Simulation summary

When the (0 2 3) facet of orthorhombic Cr2MoC [No. 63] (without spin polarization) is calculated with DFT-r2SCAN, the specific surface energy is 3.2 J m⁻².
When the (1 1 0) facet of cubic Na2KSb [No. 225] is calculated with r²SCAN+rVV10, the specific surface energy is 0.5 J m⁻².
We ran r²SCAN+U+rVV10 on the (0 0 1) facet of monoclinic WCoSmNaO6 [No. 4] and found that its specific surface energy is 1.0 J m⁻².
We ran DFT-r2SCAN on the (0 2 1) facet of monoclinic Ta15Li16SbO48 [No. 8] and found that its specific surface energy is 0.9 J m⁻².
When the (102) surface of BeSiAsP [I212121] is calculated with r²SCAN+rVV10, the specific surface energy is 1.3 J m⁻².
We ran r²SCAN+rVV10 on the (2 0 -1) facet of triclinic HfIn31Te16S32 [No. 1] (remark: may be polar) and found that its specific surface energy is 0.5 J m⁻².
When the (1 1 1) facet of orthorhombic MoTi2Ge6 [No. 21] is calculated with DFT-r2SCAN, the specific surface energy is 1.5 J m⁻².
When the (0 1 0) facet of monoclinic Nb2MnMg2O8 [No. 15] is calculated with r²SCAN+U, the specific surface energy is 1.1 J m⁻².
We ran DFT-r2SCAN on the (10-13) surface of EuYIn [P63/mmc] and found that its specific surface energy is 0.9 J m⁻².
When the (0 0 1) facet of monoclinic Bi7Ge8NbTe20 [No. 8] is calculated with r²SCAN+rVV10, the specific surface energy is 0.2 J m⁻².
When the (10-12) facet of hexagonal Ir3Mn [No. 194] is calculated with DFT-r2SCAN, the specific surface energy is 2.6 J m⁻².
When the (11-20) surface of Hf6CoGa2 [P-62m] is calculated with DFT-r2SCAN, the specific surface energy is 1.9 J m⁻².
When the (1 0 3) facet of monoclinic BiSb3Se6 [No. 11] is calculated with r²SCAN+rVV10, the specific surface energy is 0.3 J m⁻².
When the (20-21) facet of hexagonal In2Pt3Ba [No. 191] is calculated with DFT-r2SCAN, the specific surface energy is 0.9 J m⁻².
When the (1 1 0) facet of tetragonal La2SbO [No. 129] is calculated with DFT-r2SCAN, the specific surface energy is 0.8 J m⁻².
When the (11-20) facet of trigonal Ga2Ni2Ge [No. 164] (without spin polarization) is calculated with DFT-PBEsol, the specific surface energy is 1.1 J m⁻².
We ran DFT-r2SCAN on the (001) surface of Bi4Ta2O11 [P-1] and found that its specific surface energy is 0.5 J m⁻².
When the (11-20) facet of hexagonal Au2Pd3Ba [No. 191] is calculated with DFT-r2SCAN, the specific surface energy is 1.1 J m⁻².
We ran DFT-r2SCAN on the (111) surface of WMo7 [Im-3m] and found that its specific surface energy is 3.3 J m⁻².
We ran DFT-r2SCAN on the (30-32) facet of trigonal TaHfScO6 [No. 150] and found that its specific surface energy is 1.5 J m⁻².
When the (2 1 1) facet of tetragonal In2CuSe4 [No. 82] is calculated with r²SCAN+rVV10 (remark: perhaps lowered by a distortion), the specific surface energy is 0.5 J m⁻².
When the (101) surface of Mn11Pb8 [Pnma] is calculated with DFT-r2SCAN (remark: perhaps lowered by a distortion), the specific surface energy is 0.7 J m⁻².
We ran DFT-r2SCAN on the (1 1 0) facet of orthorhombic Rh2CaSi [No. 62] and found that its specific surface energy is 1.3 J m⁻².
When the (0 0 1) facet of orthorhombic ReHf3 [No. 71] is calculated with DFT-PBEsol, the specific surface energy is 2.4 J m⁻².
We ran DFT-r2SCAN on the (210) surface of ScFe2 [Fd-3m] and found that its specific surface energy is 2.1 J m⁻².
When the (11-20) facet of rhombohedral Pd4Mg3Sb [No. 166] is calculated with r²SCAN+rVV10, the specific surface energy is 1.2 J m⁻².
When the (1 3 0) facet of orthorhombic AgLa2N [No. 63] is calculated with DFT-r2SCAN, the specific surface energy is 0.8 J m⁻².
When the (011) surface of Ge3Se4 [P212121] is calculated with r²SCAN+rVV10, the specific surface energy is 0.3 J m⁻².
When the (1 1 0) facet of AuCu3-type Pd3La is calculated with DFT-r2SCAN, the specific surface energy is 1.4 J m⁻².
We ran r²SCAN+rVV10 on the (1 1 0) facet of monoclinic OsHg7Cu16Si8Te24S8 [No. 8] and found that its specific surface energy is 0.5 J m⁻².
We ran r²SCAN+rVV10 on the (11-22) facet of hexagonal BeLuGe [No. 187] and found that its specific surface energy is 1.8 J m⁻².
When the (0001) facet of hexagonal Ru3Mo [No. 194] is calculated with DFT-r2SCAN, the specific surface energy is 2.5 J m⁻².